formula & symmetry & case & functional & remark & result \\
\hline
PdNi$_{4}$AlP & P4/mmm & platinum at the palladium position (PtPd), substituted fraction x = 1/4 & r2SCAN+SOC & - & average DOS within approximately ±0.4 eV of the Fermi level 0.285 states/eV per atom \\
Pt$_{4}$GaSn & P4/mmm & - & SCAN & - & average DOS within approximately ±0.4 eV of the Fermi level 0.322 states/eV per atom \\
W$_{2}$Mo$_{7}$Pt$_{3}$ & Pm & neutral platinum-on-tungsten antisite defect (PtW), 24 atoms per supercell & HSE03 & - & average DOS within approximately ±0.4 eV of the Fermi level 0.639 states/eV per atom \\
La7NdRh2Ag6 & Fmm2, orthorhombic & - & LDA+U & - & average DOS within approximately ±0.4 eV of the Fermi level 0.909 states/eV per atom; spin polarization around the Fermi energy 4.73 %; largest atomic spin magnetic moment 3.687 μB \\
VB3 & C2/m & neutral V vacancy, 24-atom cell & DFT-r2SCAN & - & average DOS within approximately ±0.4 eV of the Fermi level 0.225 states/eV per atom \\
Zr$_{5}$Ru & P4/mmm & neutral zirconium vacancy (VZr) (site 2 of 3), 24 atoms per supercell & HSEsol & - & average DOS within approximately ±0.4 eV of the Fermi level 0.869 states/eV per atom \\
NiZrGeAs & P4/nmm & - & DFT-PBEsol & - & average DOS within approximately ±0.4 eV of the Fermi level 0.627 states/eV per atom \\
SrRhGe$_{2}$Si & I4mm & - & DFT-HSE06 & - & average DOS within approximately ±0.4 eV of the Fermi level 0.303 states/eV per atom \\
Ca$_{4}$Ir$_{4}$SO$_{13}$ & C2 & two solute atoms far from each other & DFT-r2SCAN & - & average DOS within approximately ±0.4 eV of the Fermi level 0.635 states/eV per atom; pair association energy (negative favors association) -0.001 eV \\
Mo$_{3}$VS$_{4}$Te$_{4}$ & Imm2 & neutral sulfur vacancy (Vac$_\text{S}$) (next to 3 Mo), 24 atoms per supercell & DFT (LDA) & - & average DOS within approximately ±0.4 eV of the Fermi level 0.539 states/eV per atom \\
9R-BaRuO$_{3}$ & - & zinc at the ruthenium position (ZnRu) (site 2 of 2), substituted fraction x = 1/6 & DFT-r2SCAN & - & average DOS within approximately ±0.4 eV of the Fermi level 0.591 states/eV per atom \\
AgCr$_{4}$MnSe$_{8}$ & I$\bar{4}$m2 & antimony at the selenium position (SbSe) (next to 3 Cr and 1 Mn), substituted fraction x = 1/16 & DFT-PBEsol & - & average DOS within approximately ±0.4 eV of the Fermi level 0.276 states/eV per atom; spin polarization around the Fermi energy 78.96 %; M$_{tot}$ per cell 31 μB; largest atomic spin magnetic moment 4.005 μB \\
D022 NbAl3 & I4/mmm & Fe substituting for Nb, 1 in 9 & DFT-HSE06 & - & average DOS within approximately ±0.4 eV of the Fermi level 0.104 states/eV per atom; spin polarization around the Fermi energy 29.34 %; M$_{tot}$ per cell 2.585 μB; largest atomic spin magnetic moment 2.893 μB \\
SrPt$_{2}$Cd$_{4}$ & P4$_{2}$/mnm & - & HISS & - & average DOS within approximately ±0.4 eV of the Fermi level 0.298 states/eV per atom \\
TiBiAl$_{2}$O$_{6}$ & R3 & neutral oxygen vacancy (VO) (site 2 of 2), 40 atoms per supercell & r2SCAN+D3(BJ) & doubtful: the cells may differ in a second way, such as a distortion that only some of them made, so their differences needn't come from the stated change & average DOS within approximately ±0.4 eV of the Fermi level 0.058 states/eV per atom \\
TaB2 & P-3m1 & Ni substituting for Ta, 1 in 18 & DFT-HSE06 & - & average DOS within approximately ±0.4 eV of the Fermi level 0.228 states/eV per atom \\
MoNiB$_{2}$ & P2$_{1}$/m & neutral nickel vacancy (VNi), 32 atoms per supercell & BEEF-vdW & - & average DOS within approximately ±0.4 eV of the Fermi level 0.322 states/eV per atom \\
LaPt$_{4}$Al$_{3}$ & R$\bar{3}$m & - & optB86b-vdW & - & average DOS within approximately ±0.4 eV of the Fermi level 0.306 states/eV per atom \\
InGa$_{5}$N$_{4}$As$_{2}$ & Cm & - & mBEEF & - & average DOS within approximately ±0.4 eV of the Fermi level 0.045 states/eV per atom \\
TiFeSi & Pnma & neutral iron vacancy (VFe), 24 atoms per supercell & DFT (LDA) & - & average DOS within approximately ±0.4 eV of the Fermi level 0.701 states/eV per atom \\
La$_{3}$InO$_{3}$ & C2/m & neutral oxygen interstitial (O$_\text{i}$), 28 atoms per supercell & DFT (LDA) & doubtful: the cell may not be fully relaxed & average DOS within approximately ±0.4 eV of the Fermi level 0.365 states/eV per atom \\
FeCo$_{7}$Ni$_{2}$ & P3m1 & ruthenium at the cobalt position (RuCo) (site 2 of 7), 14.3% Ru-doped & DFT (LDA) & - & average DOS within approximately ±0.4 eV of the Fermi level 1.268 states/eV per atom; spin polarization around the Fermi energy -29.01 %; M$_{tot}$ per cell 12.35 μB; largest atomic spin magnetic moment 2.300 μB \\
FeGa & R$\bar{3}$m & chromium at the iron position (CrFe) (site 2 of 3), substituted fraction x = 1/13 & DFT-PBEsol & doubtful & average DOS within approximately ±0.4 eV of the Fermi level 0.757 states/eV per atom; spin polarization around the Fermi energy -30.13 %; M$_{tot}$ per cell 18.21 μB; largest atomic spin magnetic moment 2.165 μB \\
Mg2Ga & P63/mmc & Ca substituting for Mg, 1 in 36 & WC & - & average DOS within approximately ±0.4 eV of the Fermi level 0.385 states/eV per atom \\
Ti$_{5}$Pt$_{3}$ & P6$_{3}$/mcm & neutral titanium vacancy (VTi) (15-fold site), 32 atoms per supercell & DFT-HSE06 & - & average DOS within approximately ±0.4 eV of the Fermi level 0.705 states/eV per atom \\
purple plague (AuAl2) & Fm-3m & Bi substituting for Al, 1 in 32 & DFT-PBEsol & - & average DOS within approximately ±0.4 eV of the Fermi level 0.318 states/eV per atom \\
hexagonal Co3Ir3MoW & P-6m2 & Pd-for-Co substitution (Pd_Co), substitution level 1/9 & DFT-PBEsol & - & average DOS within approximately ±0.4 eV of the Fermi level 0.779 states/eV per atom; spin polarization around the Fermi energy 1.31 %; M$_{tot}$ per cell 3.911 μB; largest atomic spin magnetic moment 0.658 μB \\
ScCoTiSi$_{2}$ & C2/m & iron at the cobalt position (FeCo), substituted fraction x = 1/6 & TM & - & average DOS within approximately ±0.4 eV of the Fermi level 0.631 states/eV per atom \\
CaMgIn & Pnma & - & DFT-HSE06 & - & average DOS within approximately ±0.4 eV of the Fermi level 0.500 states/eV per atom \\
Hf2Ta3NbC6 & P-1 & - & DFT-PBEsol & - & average DOS within approximately ±0.4 eV of the Fermi level 0.285 states/eV per atom \\
La$_{3}$Pt$_{3}$Ge & P$\bar{1}$ & neutral germanium vacancy (VGe), 28 atoms per supercell & DFT-HSE06 & - & average DOS within approximately ±0.4 eV of the Fermi level 0.586 states/eV per atom \\
Pd$_{3}$AuBi$_{6}$Sb$_{2}$ & R$\bar{3}$ & - & MS-B86bl & - & average DOS within approximately ±0.4 eV of the Fermi level 0.434 states/eV per atom \\